{"formula": "K2Cd2STe2", "sg": "C2/m", "xc": "PET-OMAD-S (machine-learned potential)", "bulk modulus [GPa]": 19}
{"formula": "Ca4Sc6O13", "sg": "I-43m", "xc": "DFT-PBEsol", "volume [Å³ per atom]": 17.6}
{"formula": "ordered Ti0.5Hf0.5VN2", "sg": "P3m1", "xc": "PET-OMat-S (machine-learned potential)", "lowest zone-center optical phonon frequency (negative if imaginary) [1/cm]": 124.7}
{"formula": "Pd2AuAl3", "sg": "P4/mmm", "xc": "r²SCAN+rVV10", "volume [Å³ per atom]": 14.7}